First-principles data

formula & symmetry & method & result \\
\hline
Rh5CuZn6 & Immm & r²SCAN & plasma frequency ω_p 5.13 eV; rms electron group velocity at E_F 5.69 ×10⁵ m/s; product of resistivity and mean free path 12.2 ×10⁻¹⁶ Ω m²; lowest free-carrier plasma energy 4.79 eV; maximum plasma frequency 5.61 eV; figure of merit ρλ along the optimal transport axis 10.7 ×10⁻¹⁶ Ω m² \\
Hf3Fe8Ga & R3m, #160 & r²SCAN & formation energy -0.20 eV per atom \\
NaZnVCl6 & P-31c, #163 & r²SCAN+U & effective mass of electrons 11.00 m_e \\
BiIn3Te2 & I4/mmm, #139 & r²SCAN+rVV10 & reflectance (λ = 450 nm) 61 %; reflectance (λ = 550 nm) 56 %; reflectance (λ = 633 nm) 61 %; reflectance (λ = 650 nm) 62 % \\
Sr2MgGa3Sn4 & P-4m2, #115 & r²SCAN & imaginary part of the dielectric constant due to interband transitions at 0.5 eV 42; imaginary part of the dielectric constant due to interband transitions at 0.75 eV 20; imaginary part of the dielectric constant due to interband transitions at 1 eV 18; imaginary part of the dielectric constant due to interband transitions at 1.25 eV 16; imaginary part of the dielectric constant due to interband transitions at 1.5 eV 18; imaginary part of the dielectric constant due to interband transitions at 2 eV 28 \\
K2Al2O3F2 & C2/m, #12 & r²SCAN & dE_g/dP 102 meV/GPa; calculated band gap volume deformation potential -4.61 eV; calculated direct-gap volume deformation potential a_V -4.61 eV; bulk modulus −V(∂P/∂V) 45.2 GPa \\
Ti4RhCu & P4/mmm & r²SCAN & plasma frequency ω_p 3.35 eV; rms electron group velocity at E_F 3.79 ×10⁵ m/s; product of resistivity and mean free path 16.9 ×10⁻¹⁶ Ω m²; lowest free-carrier plasma energy 2.18 eV; maximum plasma frequency 3.81 eV; figure of merit ρλ along the optimal transport axis 12.9 ×10⁻¹⁶ Ω m² \\
FrAsS3 & Immm, #71 & r²SCAN+rVV10 & effective mass of electrons 1.30 m_e \\
CrV5O12 & C2, #5 & HSE & largest sphere-integrated Cr moment magnitude 2.45 μB; largest sphere-integrated V moment magnitude 1.42 μB; largest sphere-integrated O moment magnitude 0.10 μB \\
C14H12BrNO & P-1, #2 & r²SCAN+rVV10 & average Bader volume of C 10.1 Å^3; average Bader volume of H 6.0 Å^3; average Bader volume of O 17.6 Å^3; average Bader volume of N 13.2 Å^3; average Bader volume of Br 35.0 Å^3 \\
VFeGe & C2/m, #12 & r²SCAN & plasma frequency ω_p 2.66 eV; rms electron group velocity at E_F 2.37 ×10⁵ m/s; product of resistivity and mean free path 17.6 ×10⁻¹⁶ Ω m²; lowest free-carrier plasma energy 2.15 eV; maximum plasma frequency 3.08 eV; figure of merit ρλ along the optimal transport axis 13.6 ×10⁻¹⁶ Ω m² \\
Rh2IrAl & I4/mmm, #139 & r²SCAN & real dielectric function ε_1(633 nm) -1.7; ε_2 at 633 nm 37 \\